Calculated properties

When a neutral Pd-on-Mg antisite (14-fold site) in Mg4Pt2PdAg (R-3m) (32-atom cell) is calculated with PBEsol, the average DOS within approximately ±0.4 eV of the Fermi level is 0.321 states/eV per atom.

When PtPdAuBi (F-43m) is calculated with PBEsol (remark: doubtful), the average DOS within approximately ±0.4 eV of the Fermi level is 0.401 states/eV per atom.

We ran r2SCAN on a neutral Mn vacancy (site 1 of 2) in YMnGeO5 (P-1) (32-atom cell, from the pure elements) and found that its formation energy is 6.7 eV.

When a Sb substitutional on C in copper(I) tetracyanoborate (P4̄3m) (1 out of 16) is calculated with PBEsol+SOC (remark: doubtful), the total spin moment ms of the cell is 0.321 μ_B, the largest atomic spin magnetic moment is 0.079 μ_B and the maximum absolute local orbital moment is 0.000 μ_B.

When K₂FrAs (110) (Fm3̄m) (8.8 Å thick film) is calculated with mBEEF, the IP is 2.6 eV.

When PtTe (P6₃/mmc) is calculated with r2SCAN, the average DOS within approximately ±0.4 eV of the Fermi level is 0.527 states/eV per atom.

When neutral interstitial B in tungsten diboride (R3̄m) (36 atoms per supercell) is calculated with PBEsol, the average DOS within approximately ±0.4 eV of the Fermi level is 0.249 states/eV per atom.

When In₂AgMnTe₄ (I4̄2m) is calculated with r2SCAN, the average DOS within approximately ±0.4 eV of the Fermi level is 0.297 states/eV per atom, the spin polarization ratio near the Fermi energy is -57.41 % and the largest atomic spin magnetic moment is 4.116 μ_B.

When GaScMg (101̄0) (P6₃/mmc) (4.1 Å thick film) is calculated with HSE12s, the calculated band gap is 0.0 eV.

We ran EV93 on Ga₂Au₃Pd₃ (P6̄2m) and found that its average DOS within approximately ±0.4 eV of the Fermi level is 0.386 states/eV per atom.

We ran PBEsol+SOC on ScY₄La₄ (I4/mmm) (remark: without LO-TO splitting) and found that its highest optical phonon frequency at Γ is 151 cm^-1.

We ran HSE06 on MoWSiGe₃ (010) (Cm) (4.9 Å thick film) and found that its average DOS within approximately ±0.2 eV of the Fermi level is 0.324 states/eV per atom.

We ran r2SCAN on K2PdTe2 (Cmc21) and found that its θD from elastic constants is 131.4 K.

When a La substitutional on Ba in FeZrBa₂O₆ (Fm3̄m) (1 out of 6) is calculated with PBEsol, the average DOS within approximately ±0.4 eV of the Fermi level is 0.334 states/eV per atom, the spin polarization ratio near the Fermi energy is -97.61 %, the total spin moment ms of the cell is 5 μ_B and the largest atomic spin magnetic moment is 1.418 μ_B.

When Co₂Fe₇ (101̄0) (P3̄m1) (10.3 Å thick film) is calculated with LDA, the average DOS within approximately ±0.2 eV of the Fermi level is 0.950 states/eV per atom, the spin polarization ratio near the Fermi energy is -3.62 % and the largest atomic spin magnetic moment is 2.675 μ_B.

We ran r2SCAN+D3(BJ) on a nanosheet of CuS₂C₂O₆F₆ (P1̄) (1-layer slab) and found that its energy of cleavage is 0.1 J m⁻².